DFT results

According to DFT-r2SCAN, Ta3Rh in Pm-3n has a bulk modulus of 238 GPa.
At the r2SCAN+rVV10 level, IrCd7In16Ge8As32 in Fmm2 shows a bulk modulus of 61 GPa.
According to r2SCAN+rVV10, AlV3O9 in C2/c has a bulk modulus of 49 GPa.
At the r2SCAN+rVV10 level, CaZnIn in Pnma shows a bulk modulus of 51 GPa.